Calculated properties

| crystal | symmetry | system | functional | remark | result |
|---|---|---|---|---|---|
| K2ScInCl6 | R-3 | - | DFT-HSE06 | - | calculated bandgap 3.89 eV |
| InCuSb | F-43m | - | DFT-r2SCAN | doubtful: two programs disagree under PBEsol | dimensionless electron–phonon coupling λel-ph 0.537 |
| WSi | P4/nmm | +2% strain along [100], no Poisson relaxation | DFT-r2SCAN | - | D(E) averaged from about 0.2 eV below to about 0.2 eV above EF 0.244 states/eV per atom; average electron speed at the Fermi level 4.709 10⁵ m/s; E_strain 6.748 meV per atom; longitudinal stress in uniaxial tension (+) or compression (−) 7.410 GPa |
| NaHF | C2/m | - | DFT-PBEsol | - | calculated lowest direct band-gap energy E_dir 6.198 eV |